Computed values

| Crystal | Case | Theory | Remark | Result |
|---|---|---|---|---|
| bare NiSi(010) surface, indexed in Pnma with b as the shortest axis | reaction Ru(EtCp)2 → Ru(EtCp)* + EtCp* (Ru(EtCp)2 = bis(ethylcyclopentadienyl)ruthenium) at a full inhibitor layer of butanethiol (bound by BuSH → C4H9S* + H*; 4.4 per nm²), in-plane cell area 1.13 nm² | r2SCAN+rVV10 | not checked against measurements; a structure isn't fully relaxed; a surface atom is drawn up, over an unknown barrier; from a constrained structure, not a true saddle; other bonds change too; the inhibitors move aside, over an unknown barrier; the slab has a lower form | transition-state energy relative to the separated reactants 5.74 eV; activation barrier from the adsorbed state 6.56 eV; change in transition-state energy on inhibition, inhibited minus uninhibited, most favourable site on each surface 7.62 eV |
| bare cubic TaN(100), distorted | reaction MoCl5 → MoCl4* + Cl*, 1.54 nm² cell, gas at 10 Pa | transition-state theory on rev-vdW-DF2//r2SCAN+rVV10 | this method missed its lab check on sticking probabilities; a structure isn't fully relaxed; from a constrained structure, not a true saddle; includes a rearrangement of the surface; its electronic state is in doubt; the ideal slab's distortion is peculiar to this cell; the product can fall back, so it assumes a further step that takes 1 s; with estimated vibrations | log10 of the site-normalized net reaction rate in s⁻¹ at 150 °C, with competing channels neglected 4.2; log10 of the site-normalized net reaction rate in s⁻¹ at 250 °C, with competing channels neglected 4.1; log10 of the site-normalized net reaction rate in s⁻¹ at 350 °C, with competing channels neglected 3.9; log10 of the site-normalized net reaction rate in s⁻¹ at 450 °C, with competing channels neglected 3.6 |
| a-Si₃N₄ with 4.3 NH₂/nm² and 4.3 NH/nm² | reaction N-H* + Si(NCO)4 → N-Si(NCO)3* + HNCO, 10 Pa gas pressure, 1.16 nm² cell | transition-state theory on ωB97M-V//r2SCAN+rVV10 | not checked against measurements; its edge-sharing tetrahedra may be unusually reactive; one patch of a glass that a learned potential made; the slab has a lower form | E_A (Arrhenius) for volatile product desorption at 250 °C 0.47 eV; log10 of the rate coefficient for desorption of the gaseous product in s⁻¹ at 250 °C 11.8 |
| bare amorphous HfO2 | reaction Ru(dmbd)(CO)3 → RuC9H10O3* (in which its C bonds to the surface's O; Ru(dmbd)(CO)3 = tricarbonyl(2,3-dimethylbutadiene)ruthenium), 1.19 nm² cell, gas at 10 Pa | transition-state theory on r2SCAN+rVV10 | this method missed its lab check on sticking probabilities; one patch of a glass that a learned potential made; the product can fall back, so it assumes a further step that takes 1 s | log10 of the site-normalized net reaction rate in s⁻¹ at 150 °C, with competing channels neglected 1.8; log10 of the site-normalized net reaction rate in s⁻¹ at 250 °C, with competing channels neglected -1.3; log10 of the site-normalized net reaction rate in s⁻¹ at 350 °C, with competing channels neglected -3.9; log10 of the site-normalized net reaction rate in s⁻¹ at 450 °C, with competing channels neglected -5.7 |
| a-SiO₂ with a surface OH coverage of 4.1 per nm² | reaction C10H23OSi* + H* → C10H24OSi at a full inhibitor layer of (dimethylamino)dimethyl(octyl)silane (bound by SiMe2(nOct)(NMe2) + H* → SiC10H23* + C2H7N; 2.8 per nm²), in-plane cell area 1.45 nm² | r2SCAN+rVV10 | this method missed its lab check on layers' densities and losses; a higher saddle may lie on the way; an unconfirmed saddle; one patch of a glass that a learned potential made; the slab has a lower form | activation barrier 1.78 eV |
| TiN (100), bare | reaction Ru(tmm)(CO)3 → Ru(tmm)(CO)2* + CO* (Ru(tmm)(CO)3 = tricarbonyl(trimethylenemethane)ruthenium) at a full inhibitor layer of phenol (bound by phenol → C6H5O* + ½ H2; 5.6 per nm²), less one molecule per cell,, 10 Pa gas pressure, 1.78 nm² cell | transition-state theory on optB88-vdW//r2SCAN+rVV10 | not checked against measurements; from a constrained structure, not a true saddle; the final products' energy is unknown; with estimated vibrations | log10 of the site-normalized net reaction rate in s⁻¹ at 150 °C, with competing channels neglected -46.4; log10 of the site-normalized net reaction rate in s⁻¹ at 250 °C, with competing channels neglected -38.0; log10 of the site-normalized net reaction rate in s⁻¹ at 350 °C, with competing channels neglected -32.2 |
| bare Ru(0001) | reaction Ta(NtBu)(NMe2)3 → Ta(NtBu)(NMe2)2* + NMe2* (Ta(NtBu)(NMe2)3 = (tert-butylimido)tris(dimethylamido)tantalum) at a full inhibitor layer of butanethiol (bound by BuSH → C4H9S* + ½ H2; 5.7 per nm²), 1.57 nm² cell, gas at 10 Pa | transition-state theory on optB88-vdW//r2SCAN+rVV10 | not checked against measurements; a surface atom is drawn up, over an unknown barrier; from a constrained structure, not a true saddle; with estimated vibrations | decadic logarithm of the rate coefficient in s⁻¹ for reaction out of the adsorbed state at 250 °C -58.8 |
| Si(110) with one H on each top Si atom versus amorphous SiO₂ with 4.1 OH per nm² | initial uptake of MoOCl4 with no inhibitor, partial pressure of the precursor: 10 Pa | transition-state theory on HSE06-D3(BJ)//r2SCAN+rVV10 (no better than guessing on published processes) | r2SCAN+rVV10 missed its lab check on sticking probabilities; first steps on ideal surfaces, not a film's selectivity; one patch of a glass that a learned potential made; the slab has a lower form; this approach missed its lab check on selectivity; uptake on H-terminated Si(110) may be too low | log₁₀ of the ratio of uptake rates, H-terminated Si(110) to SiO₂, at 250 °C -4.5; log₁₀ of the ratio of uptake rates, H-terminated Si(110) to SiO₂, at 400 °C -2.7; log₁₀ of the ratio of uptake rates, H-terminated Si(110) to SiO₂, at 550 °C -1.5 |
| clean W(110) | reaction MoCl5 → MoCl4* + Cl* at a full inhibitor layer of FC6H4NH2 (bound by FC6H4NH2 → C6H5NF* + ½ H2; 2.7 per nm²), less one molecule per cell,, in-plane cell area 1.48 nm² | r2SCAN+rVV10 | not checked against measurements; the inhibitors move aside, over an unknown barrier | transition-state energy relative to the separated reactants -4.93 eV; activation barrier from the adsorbed state 0.29 eV; change in transition-state energy on inhibition, inhibited minus uninhibited, most favourable site on each surface 1.83 eV; reaction energy from the separated reactants to the adsorbed products -6.26 eV |
| clean Cu(110) | reaction MoCl5 → MoCl4* + Cl* at a full inhibitor layer of aniline (bound by aniline → C6H6N* + ½ H2; 3.7 per nm²), less one molecule per cell,, 10 Pa gas pressure, 1.08 nm² cell | transition-state theory on optB88-vdW//r2SCAN+rVV10 | not checked against measurements; other bonds change too; the inhibitors move aside, over an unknown barrier; the product can fall back, so it assumes a further step that takes 1 s; with estimated vibrations | log10 of the site-normalized net reaction rate in s⁻¹ at 250 °C, with competing channels neglected -1.4; log10 of the site-normalized net reaction rate in s⁻¹ at 400 °C, with competing channels neglected -1.0; log10 of the site-normalized net reaction rate in s⁻¹ at 550 °C, with competing channels neglected -0.6 |
| a-Al₂O₃ with a surface OH coverage of 7.2 per nm² | reaction O-H* + MoCl5 → O-MoCl4* + HCl at a full inhibitor layer of octylphosphonic acid (bound by OctPO3H2 → OctPO3H2*; 4.5 per nm²), less one molecule per cell,, 10 Pa gas pressure, 1.11 nm² cell | transition-state theory on optB88-vdW//r2SCAN+rVV10 | not checked against measurements; a product has no bond to the surface, and might desorb; a surface atom is drawn up, over an unknown barrier; from a constrained structure, not a true saddle; one patch of a glass that a learned potential made; the reference layer relaxed to a lower form; the slab has a lower form; the true top may be higher; with estimated vibrations | log10 of the site-normalized net reaction rate in s⁻¹ at 250 °C, with competing channels neglected -4.1; log10 of the site-normalized net reaction rate in s⁻¹ at 400 °C, with competing channels neglected -3.7; log10 of the site-normalized net reaction rate in s⁻¹ at 550 °C, with competing channels neglected -3.4 |
| clean Co(0001) | reaction [C4H10O3P]* + Ru(tmm)(CO)3 → [C4H10O3P]Ru(tmm)(CO)2* + CO (Ru(tmm)(CO)3 = tricarbonyl(trimethylenemethane)ruthenium) at a full inhibitor layer of butylphosphonic acid (bound by BuPO3H2 → PC4H10O3* + ½ H2; 5.4 per nm²), less one molecule per cell,, in-plane cell area 1.47 nm² | rev-vdW-DF2//r2SCAN+rVV10 | not checked against measurements; a spectator ligand has slipped on or left its metal; other bonds change too | reaction energy from the separated reactants to the adsorbed products 1.13 eV |